As1 Be1 Na1 (#194) / GW (G0W0 from r2SCAN) / calculated smallest valence-to-conduction band separation at the same k-point 2.67 eV / quasiparticle weight at the valence band maximum 0.77 / renormalisation factor Z at the conduction-band minimum 0.78 / calculated E_gap with SO coupling 2.36 eV / calculated SOC-corrected minimum direct gap 2.59 eV